Simulation summary

monoclinic zirconium(IV) oxide, point defect Cr_Zr, charge -1, spin 3/2, about C1 symmetry, nucleus: Zr with 7 O at 2.05 to 2.27 Å, 3.12 Å from the atom with the most spin by DD-PBE0 on HSE06 geometries (remark: hardly checked against measurements for such a metal; the isotropic part is numerically unsure by about 3 MHz; the isotropic part lacks core polarization) => a_iso(⁹¹Zr) -4.17 MHz
magnesium monoxide (MgO) (No. 225), point defect Au_Mg, charge +2, spin 1/2, about D4h symmetry, nucleus: Mg with 6 O at 2.05 to 2.18 Å, 3.04 Å from the atom with the most spin, mean of 8 alike by DD-PBE0 on HSE06 geometries => magnesium-25 quadrupole coupling constant eQV_zz/h 2.68 MHz, local spin population from Voronoi analysis -0.003 electrons
the reaction H2O* + Cl* → HCl* + OH* on Rh(100) by harmonic transition-state theory on RPBE//rev-vdW-DF2 (remark: only an estimate, as no saddle converged; a reactant or product has no intact minimum) => log10(k_f/s⁻¹) at 200 °C, per site at unit coverages -3.0, log10(k_f/s⁻¹) at 300 °C, per site at unit coverages -0.2, log10(k_f/s⁻¹) at 400 °C, per site at unit coverages 1.8
antipolar Pbca phase of HfO2 with Y substituted on 6.25% of the cation sites and 1.56% of the O sites vacant for charge compensation, epitaxially strained to the (111) plane of the polar phase at +1% biaxial strain, in its own lowest-energy orientation, single Hf30Y2O63 SQS by HSE06 on r2SCAN+rVV10 geometries (remark: not checked against measurements) => highest occupied state relative to that of the polar Pca2_1 film (anion alignment) -0.11 eV, conduction band minimum relative to that of the polar Pca21 film (aligned at the anions) 0.46 eV
In2O3 in the amorphous state, In atom (bonded to 6 O; to 5 O without the defect; 2.82 Å from the defect) at interstitial H (charge +1; as a hydroxyl; nearest metals In at 2.6 Å, In at 2.6 Å, In at 2.6 Å, In at 2.7 Å and In at 2.8 Å) by r2SCAN (remark: such values missed their lab check, which had only other elements; a learned potential made the glass) => indium-115 quadrupolar coupling C_Q 203 MHz, electric field gradient asymmetry parameter 0.76
the aqueous cleavage of the Zr-O bond of Zr(OH)3-OZr(OH)3 (a cluster model of ZrO2) by NH2OH (by its O), 3 further explicit waters, etchant at 1 mol/L, a path on which the metal first binds the new group by LC-ωPBE-D3(BJ)/SMD//B3LYP-D4 (remark: this method missed its lab check; the metal has fewer neighbors than in many solids, so may react far more easily than its film; the metal may hold too few waters; ωB97M-V's barriers on metals are below measured ones; forms with a further bridge, which can be much lower, were left out) => Δ‡G at 25 °C (greatest increase from the reactants or any preceding local minimum) 50.7 kJ/mol, log10 of the pseudo-first-order Eyring rate constant per bond in s⁻¹ at 25 °C and 1 mol/L etchant 3.9
single Zn adatom at a square-microfacet (A-type) step on the Os(0001) surface by transition-state theory on r2SCAN+rVV10 (remark: this method missed its lab check on barriers; only a scale, as the barrier is under 3 kT) => hopping rate per path for step descent at 25 °C 3.3e+11 s⁻¹, hopping rate per path for step descent at 100 °C 4.7e+11 s⁻¹, hopping rate per path for step descent at 250 °C 6.9e+11 s⁻¹, hopping rate per path for step descent at 400 °C 8.6e+11 s⁻¹
amorphous mixed oxide of indium, gallium and zinc in the atomic proportions 1:4:1, O atom (bonded to 1 In, 1 Ga and 1 Zn; 3.52 Å from the defect) at interstitial H (charge +1; as a hydroxyl; nearest metals Ga at 2.4 Å, In at 2.7 Å, Ga at 3.0 Å, Zn at 3.1 Å and Ga at 3.4 Å) by HSE06 on r2SCAN geometries (remark: such values missed their lab check; a learned potential made the glass) => oxygen-17 quadrupolar coupling C_Q 5.44 MHz
a-GaZnO (Ga:Zn = 5:1), O atom (bonded to 2 Ga and 1 Zn; 3.12 Å from the defect) at an O vacancy (charge 0; the missing O was bonded to 1 Ga and 2 Zn; nearest metals Ga at 1.5 Å, Zn at 1.6 Å, Zn at 2.5 Å, Ga at 3.2 Å and Ga at 3.5 Å) by r2SCAN (remark: such values missed their lab check; a learned potential made the glass) => oxygen-17 quadrupolar coupling C_Q 4.36 MHz, electric field gradient asymmetry parameter 0.32
vanadium(III) nitride (VN) (No. 225), pure shear stress on the (001) plane in the [110] direction by r2SCAN (remark: this method missed its lab check; in r2SCAN the structure is unstable, or nearly so, even before it's strained; run without spin, though a magnetic state lies lower at the highest stress; earlier instabilities weren't tested) => ideal shear strength (ISS) taken as the first peak in true stress 34.1 GPa, ratio of ideal shear strength to shear modulus 0.229
Y2O3 in the amorphous state, reaction Y-O + NH3 → Y-NH2 + H-O of one molecule with one Y-O bond, attack at the Y of one YO6 unit, on a typical 2.44 Å bond whose leaving O is shared by 4 Y at 100°, 106° and 142° to it by r2SCAN on r2SCAN+rVV10 geometries (remark: barely checked against measurements; a learned potential made the glass; other bonds change too; probably about 0.2 eV too low, to judge by coupled cluster on molecules; the search is unsure in glasses with a metal; includes the molecule's move from another atom, where it may react more easily; the attacked bond doesn't fully break) => activation barrier ΔE‡ referenced to the molecule's most stable precursor state at the bond 1.45 eV
YAG (yttrium aluminium garnet), point defect Ag_Y by r2SCAN (remark: the spin is unsure) => unpaired-electron count n_unp at a net charge of +2 2, unpaired-electron count n_unp at a net charge of -1 1, unpaired-electron count n_unp at a net charge of -2 0.0, Ag local moment for q = +2 (PAW sphere) 0.23 μB, Ag local moment for q = -1 (PAW sphere) 0.43 μB
tetragonal KNbO3(001) thin film (space group P4mm) with iron (001) top and bottom electrodes shorted together, 17-cation-plane film with KO terminations, bcc Fe matched to the film in-plane lattice, sharp interfaces, single domain, planes counted along the polarization direction by r2SCAN+rVV10 (remark: not checked against measurements) => out-of-plane polar shift between the cation and anion sublattices at cation layer 1 0.31 Å, out-of-plane polar shift between the cation and anion sublattices at cation layer 2 0.06 Å, out-of-plane polar shift between the cation and anion sublattices at cation layer 3 0.08 Å, out-of-plane polar shift between the cation and anion sublattices at cation layer 4 0.09 Å, out-of-plane polar shift between the cation and anion sublattices at cation layer 5 0.06 Å, out-of-plane polar shift between the cation and anion sublattices at cation layer 6 0.10 Å
a-InGaO (In:Ga = 2:1), O atom (bonded to 3 In at 2.06 to 2.12 Å), defect-free, melt-quenched sample 7 by r2SCAN (remark: such values missed their lab check; a learned potential made the glass) => oxygen-17 quadrupolar coupling C_Q 5.75 MHz, electric field gradient asymmetry parameter 0.45
near-interfacial V_O in model 2 of an amorphous HfO2/SiO2 bilayer, both layers amorphous, 1.2 Å into the amorphous SiO2 from interface 1, total charge 0, reaction: Si-Si + H2 → Si-H + H-Si by RPBE (remark: one path at one site in one model; an end point may not be fully relaxed; may include a change elsewhere in the stack; not checked against measurements) => energy of the initial state with respect to the neutral site plus free H2 0.09 eV, TS energy referenced to the separated reactants, neutral site and gas-phase H2 2.71 eV
amorphous In-Ga-Zn oxide (In:Ga:Zn = 2:1:2), O atom (neighbours Ga at 1.86 Å (which has 4 O), Zn at 2.00 Å (4 O), In at 2.19 Å (5 O), In at 2.57 Å (4 O); 2.23 Å from the defect) at an O vacancy (charge 0; the missing O was bonded to 2 In and 1 Ga; nearest metals In at 1.5 Å, In at 2.0 Å, Ga at 2.1 Å, Ga at 3.2 Å and Zn at 3.4 Å) by LAK with a full core hole on r2SCAN geometries (remark: such values missed their lab check; a learned potential made the glass) => change in oxygen K-edge X-ray absorption onset energy from that of the same atom without the defect 0.09 eV, O K-edge XAS centroid shift vs. the same atom in the defect-free structure -0.21 eV
La(OAc)2⁻ + OAc dissociation channel of gas-phase La(OAc)3⁻ by ωB97M-V//ωB97X-D3(BJ) (remark: not checked against measurements; the ion is at best metastable) => energy change on dissociation at 0 K 5.52 eV
In atom occupying an W site in amorphous WSi2, mean of the per-site values by r2SCAN (remark: not checked against measurements; a learned potential made the glass) => substitution energy relative to bulk In and bulk W 2.47 eV
the reaction ScI3* → ScI2* + I* on Al/Sc-terminated Al3Sc(111) precovered with 5.2 C2H5 per nm², 1.16 nm² cell by optB88-vdW//rev-vdW-DF2 (remark: the same calculation in rev-vdW-DF2 missed its lab check on clean surfaces' barriers; the layer rearranges into a higher form than its reference, and a lower one may exist; getting through the layer probably has a higher barrier; only an estimate, as no saddle converged; it binds differently on the clean surface) => difference in gas-referenced transition-state energy between the covered and clean surfaces (covered − clean) 2.59 eV
the reaction Ru(dmbd)(CO)3* → Ru(CO)3* + dmbd* on Al-terminated RuAl(100) precovered with 1.2 dmbd per nm², 1.61 nm² cell, dmbd: 2,3-dimethylbutadiene by rev-vdW-DF2 (remark: this method missed its lab check on clean surfaces' barriers; it binds differently on the clean surface; the clean surface's value is doubtful) => difference in gas-referenced transition-state energy between the covered and clean surfaces (covered − clean) 0.26 eV
trinickel aluminide (Ni3Al) (No. 221), randomly distributed Ni vacancies, 2.9 per 100 lattice sites, i.e. 4% of the Ni sublattice, ferromagnetic initialization by PBEsol => root mean square deviation (RMSD) of atomic positions from the lattice sites 0.03 Å, largest principal strain against the equal-volume perfect lattice in any cell, good to 2 points 0.7 %
amorphous mixed oxide of indium, gallium and zinc in the atomic proportions 2:1:3, O atom (neighbours Ga at 1.89 Å (which has 5 O), Zn at 2.02 Å (4 O), Zn at 2.06 Å (4 O), In at 2.20 Å (6 O)), quenched structure 1, no defects, broadening of 1 eV, energy axis shifted so the ZnO peak matches experiment by LAK with a full core hole on r2SCAN geometries (remark: such values missed their lab check; a learned potential made the glass) => O K-edge onset energy (σ = 0.25 Mb) 532.17 eV, center of mass of the O K-edge XAS spectrum between 528 and 548 eV 538.75 eV, X-ray absorption peak energy E_p (O K edge, 1st of 2 peaks) 534.4 eV, O K-edge NEXAFS peak energy (2nd peak out of 2) 539.2 eV
rutile TiO2, clean (110) surface, ordered monolayer of the alcohol C12H26O (R-OH → RO* + H*, R = dodecyl, H* on a surface anion), 3.49 × 10¹⁴ molecules/cm², 2 per cell by rev-vdW-DF2 (remark: sensitive to the slab's thickness; protons moved, so the layer isn't quite the equation's product) => number of gauche torsions along the tails, N_g 0 per cell, average number of bonds formed with the substrate 1 per molecule, avg. bond length, adsorbate O to substrate Ti 2.08 Å
AlH(CH3) on Al/Ni-terminated NiAl(110) + 2.4 dmap/nm² precoverage, 1.64 nm² cell, dmap: 1-dimethylamino-2-propoxide by rev-vdW-DF2 (remark: the layer has a lower arrangement that the search missed) => net atoms-in-molecules (AIM) charge of the adsorbate 0.83 e, adsorption-induced work function change 0.15 eV, largest harmonic frequency of the adsorbed species 3007 cm^-1